First-principles data

Mo4SSe7 in Pm, -1.2% uniaxial strain along [100] by PBE+D3(BJ) → maximum distance from Se to its first-shell neighbors 2.531 Å, average lateral strain 0.229 %